Computed values

formula  space group  system  method  remark  result
Pd8Al7Ga  I4/mmm  short dopant–dopant distance  vdW-DF2  -  electronic density of states near the Fermi level (within about 0.4 eV) 0.338 states/eV per atom
In2Al3P3Sb2  R3m  -  PET-OMAD-S (machine-learned potential)  -  average volume per atom 26 Å3/atom
MnFe2CoPt2  P4mm  -  PBEsol+SOC  doubtful  electronic density of states near the Fermi level (within about 0.2 eV) 1.164 states/eV per atom; largest local spin magnetic moment μ_spin 2.730 Bohr magnetons; maximum absolute local orbital moment 0.059 Bohr magnetons
Sr3Au2Ga4 (001) surface  C2/m  thickness t = 16.9 Å  hybrid DFT (HSE06)  doubtful: it includes the strain energy of another functional's geometry  specific surface energy 0.5 J/m²
Nb  Im-3m  Sb substituting for Nb, 1 in 54  hybrid DFT (HSE06)  doubtful  ΔE_sub -1.4 eV
rutile VO2  P42/mnm  Ag substituting for V, 1 in 8  DFT (PBEsol)  -  electronic density of states near the Fermi level (within about 0.4 eV) 0.411 states/eV per atom; spin polarization P close to the Fermi level 56.36 %; total spin moment ms of the cell 3.978 Bohr magnetons; largest local spin magnetic moment μ_spin 0.889 Bohr magnetons
Sr6LiMgIn4  C2/m  -  DFT (r2SCAN)  -  density 4.093 g cm⁻³; mean NN distance 3.503 Å; a 11.55 Å; lattice constant b 8.207 Å; unit-cell parameter c 9.167 Å; β (conventional cell) 108.3 degrees
2H-WS2  -  substitutional zirconium on the tungsten site (Zr_W), 1 in every 8 substituted  r2SCAN+rVV10  doubtful  total spin moment ms of the cell 0.312 Bohr magnetons; largest local spin magnetic moment μ_spin 0.050 Bohr magnetons
V6CrMo3Al2  I4mm  -  DFT (r2SCAN)  -  electronic density of states near the Fermi level (within about 0.4 eV) 0.811 states/eV per atom; energy relative to the composition-weighted average of V3Cr2Al and V3Mo2Al in their P4/mmm forms 14.09 meV per atom
Hf2TiNbN4 (11-20) surface  R3m  thickness t = 4.7 Å  r2SCAN+D3(BJ)  doubtful: it includes the strain energy of another functional's geometry  specific surface energy 3.2 J/m²
CaPd4P2  P42/mnm  substitutional lanthanum on the calcium site (La_Ca), 1 in every 4 substituted  AM05  doubtful: it includes the strain energy of another functional's geometry  ΔE_sub -0.7 eV
NiSn2 (010) surface  Pnma  thickness t = 4.0 Å  DFT (r2SCAN)  doubtful  electronic density of states near the Fermi level (within about 0.2 eV) 0.742 states/eV per atom
B3N2P  I-4m2  -  DFT (r2SCAN)  -  electron effective mass m* 0.43 mₑ
HfTi9Ge6  P312  -  hybrid DFT (HSE06)  -  electronic density of states near the Fermi level (within about 0.4 eV) 0.441 states/eV per atom
Ba6Mg2In (100) surface  Fmmm  thickness t = 6.1 Å  r2SCAN+SOC  -  E_vac − EF 2.4 eV
CsTlF2 (001) surface  C2/m  thickness t = 16.2 Å  vdW-DF3-opt1  doubtful: it includes the strain energy of another functional's geometry  specific surface energy 0.2 J/m²
Hf2CuGa  Fm-3m  substitutional cobalt on the copper site (Co_Cu), Co doping level: 25%  DFT (r2SCAN)  doubtful: the run may have ended in a false, metastable or unconverged electronic or spin state  electronic density of states near the Fermi level (within about 0.4 eV) 0.566 states/eV per atom
CuAl4 (10-11) surface  R-3m  thickness t = 9.7 Å  DFT-LDA  doubtful: it includes the strain energy of another functional's geometry  specific surface energy 1.1 J/m²
Sc3RuAg2  P4/mmm  -  PET-OMAD-S (machine-learned potential)  -  elastic constant C44 50.48 GPa; νH 0.308; polycrystalline P-wave velocity 4.763 km s⁻¹; transverse acoustic velocity vT in polycrystalline form 2.510 km s⁻¹; Debye temperature from elastic constants 318.0 K
Mg3PdAl  Pmmn  -  PET-MAD-S 1.6 (machine-learned potential)  -  ΔHf -0.3 eV/atom
Pd11SiIn4  C2  distant dopant pair  r2SCAN+SOC  doubtful: it includes the strain energy of another functional's geometry  energy of the pair relative to the two isolated defects -0.205 eV
BaNi2Si (100) surface  Pmmn  thickness t = 8.0 Å  MACE-MPA-0 (machine-learned potential)  -  specific surface energy 1.0 J/m²
BaCrO4 (001) surface  Cmcm  thickness t = 15.9 Å  rVV10  -  electron affinity χ 4.4 eV
In3AlO6  R-3  substitutional gallium on the aluminum site (Ga_Al) (site 1 of 2), 1 in every 4 substituted  hybrid DFT (HSE06)  -  calculated maximum gap around the Fermi energy 3.199 eV; calculated energy gap between occupied and unoccupied states 3.199 eV
delafossite PdCoO2  -  -  DFT-LDA  -  electronic density of states near the Fermi level (within about 0.2 eV) 0.230 states/eV per atom; mean Fermi speed 3.846 10⁵ m/s
4H-Ag  P63/mmc  Lu substituting for Ag (site 2 of 2), 1 in 36  TM  doubtful: it includes the strain energy of another functional's geometry  ΔE_sub -0.7 eV
SnW2MoS8  Pmm2  I substituting for S (next to 1 Mo and 2 W), 1 in 16  DFT (r2SCAN)  -  electronic density of states near the Fermi level (within about 0.4 eV) 0.239 states/eV per atom
Ge6SiC  P1  neutral carbon vacancy defect (Vac_C), relative to the pure elements, supercell of 32 atoms  hybrid DFT (HSE06)  doubtful: it includes the strain energy of another functional's geometry  defect formation energy -1.0 eV
MgSc2Ni  P4/mmm  -  AM05  -  electronic density of states near the Fermi level (within about 0.4 eV) 0.857 states/eV per atom
Cu2P  P4/nmm  -  vdW-DF-C09  -  electronic density of states near the Fermi level (within about 0.2 eV) 0.312 states/eV per atom
CdZn2Te3  P3m1  neutral tellurium vacancy defect (Vac_Te) (site 2 of 6), calculated in a cell of 36 atoms  DFT (r2SCAN)  -  mean outward displacement of first-shell atoms from the defect site -0.026 Å; maximum atomic displacement in the host lattice 1.031 Å
Hf4PdCu (110) surface  P4/mmm  thickness t = 9.0 Å  hybrid DFT (HSE06)  -  E_vac − EF 3.7 eV